Calculations on La<sub>4</sub>Cu<sub>2</sub>ZnMoO<sub>12</sub> (C2/m) with r2SCAN yield an energy above the convex hull of 23 meV atom⁻¹, a crystal binding energy relative to isolated atoms of 5.89 eV/atom and a D<sub>calc</sub> of 5.73 g/cc.